DFT results

Q: What does r²SCAN+rVV10 give for a single Cl adatom on bare GaAs(110)?
A: The nearest Ga neighbor distance at the minimum-energy binding site is 2.20 Å, the perpendicular height over the clean surface's highest atom, in the most favorable site is 1.45 Å, the Bader charge at the preferred adsorption site is -0.63 e and the Hirshfeld spin moment (absolute value) of the adsorbed atom at its global-minimum adsorption site is 0.02 Bohr magnetons.